{"formula": "F on N's site with added H near the interface of Si3N4 on the polar faces of GaN", "case": "in the GaN, 1.2 Å away from interface 1 with Si3N4, gallium face (0001)", "xc": "TASK", "remark": "one site in one model; one charge is only metastable; includes a wider rearrangement of the stack; its rebonding leaves an atom further out short of a bond; the same calculation in HSE06 missed its lab check", "Et − Ev (+1/0), GaN [eV]": 4.33, "Et − Ev (+1/-1), GaN [eV]": 3.66}
{"formula": "Ga vacancy with added 2 H near the interface of pseudomorphic Al0.25Ga0.75N on GaN(0001)", "case": "4.2 Å into the Al0.25Ga0.75N from interface 1, the Ga face, (0001), of GaN against Al0.25Ga0.75N", "xc": "HSE", "remark": "one site in one model; this method missed its lab check", "Et − Ev (0/-1), GaN [eV]": 1.18}
{"formula": "N vacancy near the SiO2/polar-GaN interfaces", "case": "in the GaN, 1.3 Å away from interface 1 with SiO2, gallium face (0001)", "xc": "TASK", "remark": "one site in one model; a metastable level in HSE06; the defect moves or rebonds away from this site; includes a wider rearrangement of the stack; a lower state of another sort isn't counted; its rebonding leaves an atom further out short of a bond; the same calculation in HSE06 missed its lab check", "Et − Ev (+3/+2), GaN [eV]": 1.44}
{"formula": "Si on Ga's site with added H near the interface of Al2SiO5 on GaN(0001)", "case": "3.5 Å into the GaN from interface 1, the Ga face, (0001), of GaN against Al2SiO5", "xc": "HSE", "remark": "one site in one model; a metastable level; the passivant doesn't stay bonded at the defect; this method missed its lab check", "Et − Ev (+1/0), GaN [eV]": 1.31}
{"formula": "nitrogen vacancy near the interface of (0001)-oriented GaN with Al2O3", "case": "in the GaN, 0.9 Å away from interface 2 with Al2O3, nitrogen face (000-1)", "xc": "TASK", "remark": "one site in one model; a metastable level in HSE06; the same calculation in HSE06 missed its lab check", "Et − Ev (+2/+1), GaN [eV]": 0.19}
{"formula": "H interstitial defect near the HfO2–GaN(0001) interface", "case": "defect 2.5 Å deep in GaN from interface 1, gallium face (0001) in contact with HfO2, attached to 1 N when its charge is +1 and 3 Ga when it is -1", "xc": "TASK", "remark": "one site in one model; a metastable level in HSE06; the same calculation in HSE06 missed its lab check", "Et − Ev (0/-1), GaN [eV]": 1.35}
{"formula": "interstitial H near the interface of pseudomorphic Al0.5Ga0.5N on GaN(0001)", "case": "6.3 Å into the Al0.5Ga0.5N from interface 1, the Ga face, (0001), of GaN against Al0.5Ga0.5N, bonded to 1 Ga + 1 N at charge +1, bonded to 2 Al + 1 Ga at charge -1", "xc": "TASK", "remark": "one site in one model; its depth differs with its charge; the same calculation in HSE06 missed its lab check", "Et − Ev (+1/-1), GaN [eV]": 2.37}